First-principles data

Ba2CaCu2HgO6 [P4/mmm], (001) surface, ending in Hg over O, from the bulk band edges / HSE06 / valence band maximum below the vacuum level: 5.01 eV
chalcopyrite CuBSe2 [I-42d], self-trapped electron / r2SCAN (remark: no self-trapped carrier was found) / polaron stabilization energy: 0.00 eV
α-MoO₃, Sb replacing Mo / r²SCAN+rVV10 with HSE06 band edges / zero-phonon line energy E_ZPL for capture of a hole by the defect with charge -1: 2.04 eV / d_FC (hole capture, initial charge state -1): 0.95 eV / mean phonon energy of the q → q + 1 hole-capture transition with q = -1: 63 meV / lower-bound estimate of the Huang–Rhys parameter S for hole trapping in charge state -1: 15.0 / ΔE_b (classical, nonradiative hole capture, q = -1): 0.32 eV / emission peak energy for radiative hole capture in charge state -1: 1.10 eV
CsTmZnSe₃ [Cmcm], Se vacancy, 8f site at (0, 0.38, 0.56), most favorable growth conditions for the defect / r²SCAN+rVV10 with HSE06 band edges (remark: further charges may be stable) / formation energy at the VBM for charge state +2: -0.62 eV / formation energy at the VBM for charge state +1: 0.44 eV / formation energy at the VBM for charge state 0: 1.63 eV